5-atom Rh cluster on the Ru(0001) surface, unreacted with the surface
functional: GGA-PBEsol
remark: the same calculation in r2SCAN+rVV10 missed its lab check
energy of the heaped or upright form less the flat-lying form: 1.57 eV

amorphous In-Ga-Zn oxide (In:Ga:Zn = 1:1:2), O atom (bonded to 2 Ga and 1 Zn; 2.22 Å from the defect) at an O vacancy (charge +2; the missing O was bonded to 2 Ga and 1 Zn; nearest metals Ga at 2.1 Å, Zn at 2.4 Å, Zn at 3.1 Å, Ga at 3.2 Å and Zn at 3.5 Å)
functional: r2SCAN meta-GGA
remark: such values missed their lab check; a learned potential made the glass
quadrupole coupling C_Q of ¹⁷O: 5.19 MHz
field-gradient asymmetry η: 0.86

isolated slab with 6 metal-atom layers built from bulk antipolar Pbca ZrO2 in the (100) orientation, indexed on a 10.1 × 5.3 × 5.1 Å cell, in-plane lattice relaxed, with areas as cut, bare
functional: r2SCAN+rVV10
remark: not checked against measurements
spacing between cation layers 1 and 2 (counted from the surface, mean of both faces): 2.267 Å
spacing between cation layers 2 and 3 (counted from the surface, mean of both faces): 2.712 Å
spacing between cation layers 3 and 4 (counted from the surface, mean of both faces): 2.314 Å

Zr-substituted HfO2 (monoclinic, P21/c) with a Zr cation fraction of 75%, stress-free, one quasi-random Zr24Hf8O64 cell
functional: r2SCAN+rVV10
mean Bader charge of Zr: 2.68 e
mean Bader charge of Hf: 2.72 e
mean Bader charge of O: -1.35 e